Calculated properties

## Ge5Si (P-1, no. 2), Al_Ge (site 5 of 5), 1/20 substitution
BEEF-vdW results
ΔE_sub: 0.34 eV